Calculated properties

Formula, System, Method, Remark, Result
amorphous InGaZnO4, "Ga atom (neighbours O at 1.80, 1.87, 1.87 and 1.90 Å; nearest metal In at 3.03 Å; 4.41 Å from the defect) at an O vacancy (charge +1; the missing O was bonded to 2 Ga and 1 Zn; nearest metals Ga at 1.1 Å, Zn at 2.1 Å, Ga at 2.8 Å, Ga at 3.0 Å and Ga at 3.2 Å)", HSE06 on r²SCAN geometries, not checked against measurements; a learned potential made the glass; this method's Ga and In couplings were 30 to 70% too small in two measured radicals; the isotropic part lacks core polarization; this form is never the stable one in HSE06, Ga-69 isotropic HFCC 55.4 MHz; ⁶⁹Ga principal hyperfine coupling (smallest in magnitude) 52.7 MHz; ⁶⁹Ga hyperfine principal value (intermediate in magnitude) 52.9 MHz; principal ⁶⁹Ga hyperfine coupling constant of largest magnitude 60.6 MHz
"(Mg, Ta) co-doped rutile TiO2 with 2 Mg and 4 Ta on Ti sites in 12 formula units", "lowest arrangement found, stress-free, space group Cmmm", r²SCAN+rVV10, not checked against measurements, effective coordination number (ECoN) of Mg 6; largest magnesium shift from the ideal position 0.00 Å; ⟨Ta–X⟩ bond length 1.974 Å; min. Ta bond length 1.907 Å; effective coordination number (ECoN) of Ta 5.8; largest tantalum shift from the ideal position 0.07 Å